First-principles data

O9Sr3Ti2Zr [P-3m1] (fixed Ba3ZrTi2O9 cell) was studied in DD-RSH-CAM, where its calculated energy band gap equals 4.60 eV.